LAK gives TaWO4 (P-421m) (remark: doubtful: it includes the strain energy of another functional's geometry) a formation energy per atom of -2.51 eV per atom. r2SCAN meta-GGA gives Ga2InO6Sc (P1, no. 1) a formation energy per atom of -2.35 eV per atom. r²SCAN+rVV10 gives Al3NiPt (P3m1, no. 156) a formation energy per atom of -0.83 eV per atom. DFT (PBE) gives BrCo2P (P-6m2, no. 187) a formation energy per atom of -0.13 eV per atom.